Calculated properties

Calculations on amorphous indium tantalum oxide (In:Ta = 5:1 in atomic ratio) with interstitial hydrogen (q = -1, hydroxyl with O–In = 2.16 Å and O–Ta = 2.18 Å, next O at 1.93 Å from H) with r2SCAN (remark: a learned potential made the glass; this method's wavenumbers just missed their lab check) yield a harmonic O-H stretch wavenumber of 3508 cm-1, a O-H bond length of 0.974 Å and a Bader charge of H of 0.58 e.
With r2SCAN, we obtain for amorphous indium titanium oxide (In:Ti = 5:1 in atomic ratio) with interstitial hydrogen (q = -1, hydroxyl with O–Ti = 1.93 Å and O–In = 2.17 Å, next O at 1.53 Å from H) (remark: a learned potential made the glass; this method's wavenumbers just missed their lab check) a harmonic O-H stretch wavenumber of 2692 cm-1, a O-H bond length of 1.015 Å and a Bader charge of H of 0.64 e.